Computed values

Calculations on gold on the zinc site in wurtzite zinc oxide (defect charge of -1) with r²SCAN yield an average Bader charge of 3 Zn atoms 3.4 Å from the defect center of 1.27 e, an average Bader charge of 2 Zn atoms 3.5 Å from the defect center of 1.28 e, an average Bader charge of 2 Zn atoms 3.8 Å from the defect center of 1.27 e and an atoms-in-molecules (AIM) charge of one zinc atom 3.9 Å from the defect's center of 1.27 e.

With r²SCAN, we obtain for the vacancy–silicon complex (V_Ga–Si_Ga) in IGZO (InGaZnO4) (P2/m) (row-ordered Ga/Zn, charge state -2) an atoms-in-molecules (AIM) charge of one zinc atom 2.8 Å from the defect's center of 1.33 e, an atoms-in-molecules (AIM) charge of one oxygen atom 3.1 Å from the defect's center of -1.30 e, an atoms-in-molecules (AIM) charge of one oxygen atom 3.2 Å from the defect's center of -1.29 e, an atoms-in-molecules (AIM) charge of one oxygen atom 3.3 Å from the defect's center of -1.49 e, an atoms-in-molecules (AIM) charge of one gallium atom 3.6 Å from the defect's center of 1.92 e and an atoms-in-molecules (AIM) charge of one oxygen atom 3.7 Å from the defect's center of -1.26 e.